BaCuP [P63/mmc], S substituting for P, 1 in 8
functional: r²SCAN
remark: doubtful
electronic density of states near the Fermi level (within about 0.4 eV): 0.211 states/eV per atom